First-principles data

Task: estimate the rVV10 result for Bi4SOSe2Cl4 (Cm, #8) (remark: doubtful: the cell and its end members may not have kept one structure).
Answer: energy relative to the composition-weighted average of Bi2SSeCl2 and Bi2OSeCl2 in their P3m1 forms 9.079 meV/atom